When the complex formed by an O vacancy and Cu-site Zn in cubic Cu<sub>2</sub>O (Pn-3m) (in the q = -1 charge state) is calculated with r2SCAN (remark: such values missed their lab check, which had only other elements), the initial-state Cu 2p core-level shift (CLS) in binding energy vs. pristine bulk, mean over 2 atoms 3.3 Å from the defect centre is -0.34 eV, the ΔE<sub>B</sub>(Cu 2p) w.r.t. perfect bulk (initial-state approx., 1 atom, 3.8 Å from defect center) is -0.46 eV, the initial-state Cu 2p core-level shift (CLS) in binding energy vs. pristine bulk, mean over 2 atoms 3.9 Å from the defect centre is -0.44 eV, the initial-state ΔE<sub>B</sub>(Cu 2p), defective minus perfect crystal, for a single atom 4.2 Å from the defect centre (lower signed value of 2 site types there) is -0.67 eV and the Cu 2p BE shift vs. defect-free bulk in the initial-state approximation (single atom 4.2 Å from the defect centre, higher-valued of 2 environments at this distance) is -0.50 eV.